Formula	Symmetry	Method	Remark	Result
CuSc4N3	P6_3/mmc, No. 194	r²SCAN	-	site-resolved magnetic moment (Cu) 0.13 μB
Ba3P4	Fdd2, No. 43	r²SCAN+rVV10	-	average Bader volume per Ba atom 28.3 Å³; average Bader volume per P atom 31.0 Å³
C8H2Cl5N	P2_1/m, No. 11	r²SCAN+rVV10	-	hole effective mass along the b axis 1.6 m_e; mh* along a 17 m_e; hole effective mass perpendicular to the ab plane 43 m_e
Pd2PtAu2	R-3m, No. 166	r²SCAN	metallic, and in good metals electrons carry most of the heat	Pugh's ductility index (B/G) 4.26; longitudinal speed of sound 3.80 km s⁻¹; vt 1.61 km s⁻¹; mean sound velocity vm 1.82 km s⁻¹; θ_Debye 215 K; theoretical minimum κL 0.61 W m⁻¹ K⁻¹
NaAlOSe	Pmc2_1, No. 26	r²SCAN	-	electron effective mass me* along the a direction 0.27 m_e; electron effective mass along [010] 0.32 m_e; electron m* (∥ c) 0.35 m_e
NiPd5As4	C2/m, No. 12	r²SCAN	-	real part ε1 of the complex permittivity for 633 nm light -8.9; Im(ε) at 633 nm 17
Ca3AuSn3Ge2	P-62m, No. 189	r²SCAN	-	volume 24.6 Å3/atom
K2U2O7	P2_1/c, No. 14	HSE06	-	calculated direct gap Eg^dir 3.61 eV; calculated band gap in the presence of spin-orbit coupling 3.11 eV; calculated min. direct gap (incl. SOC) 3.11 eV
Cu3Mn(PO4)4	Pm, No. 6	r²SCAN+U	-	site-resolved magnetic moment (Mn) 2.71 μB
BaSeF	C2/m, No. 12	GW (G0W0 from r²SCAN)	-	calculated energy band gap 4.02 eV
Ti2NbZn3	P4/mmm, No. 123	r²SCAN	-	L* (CIELAB colour) 76; a* value 1; color parameter b* -3; CIELAB chroma C* 3
C11H11ClN2Sn	P-1, No. 2	r²SCAN+rVV10	-	C45 -3.2 GPa; C46 1.8 GPa; C56 -1.1 GPa
Ta5Nb2Mn	Pbam, No. 55	r²SCAN	-	formation enthalpy 0.03 eV per atom
Ca8Rh2Pd	Cm, No. 8	r²SCAN	-	Ca 3d partial density of states at the Fermi level per eV per Ca atom 0.45; Rh 4d partial density of states at the Fermi level per eV per Rh atom 0.22; Pd 4d partial density of states at the Fermi level per eV per Pd atom 0.089
CaLa3P4	Pm-3m	r²SCAN+rVV10	-	ε2^inter(3 eV) 5.2; ε2^inter(5 eV) 7.1
Mg2PtGe	P2_1/m, No. 11	r²SCAN	-	ε2^inter(0.5 eV) 59; ε2^inter(0.75 eV) 35; ε2^inter(1 eV) 23; ε2^inter(1.25 eV) 17; ε2^inter(1.5 eV) 13; ε2^inter(2 eV) 11